With HSE06-D3(BJ)//r2SCAN+rVV10, we obtain for the reaction O-H* + O-TiI3* → (O)2TiI2* + HI (later ligand exchange; following O-H* + TiI4 → O-TiI3* + HI; the grafted Ti is bonded to one O and one OH of the surface) on amorphous SiO2 with 4.1 OH groups per square nanometer (A = 1.45 nm² per surface cell) (remark: r2SCAN+rVV10 missed its lab check on barriers; one patch of a glass that a learned potential made) a reaction barrier of 0.52 eV and a reverse activation barrier measured from the adsorbed final state of 0.34 eV. Calculations on the etch step I(g) → I (on the site's own Ge), with none of the surface's bonds parted (the first reaction of I• near the Ge-Ge back bond of (*Ge)3GeI) on Ge(111), with one H on each top Ge atom (1.25 nm² cell) with RPBE//r2SCAN+rVV10 (remark: r2SCAN+rVV10 missed its lab check on barriers; a barrierless path may exist; a lower path may exist; another bond may react more easily; its electronic state is in doubt; semilocal DFT tends to lower or remove radicals' barriers; the saddle may be that of another motion) yield a ΔE‡ relative to the adsorbed state of 0.46 eV.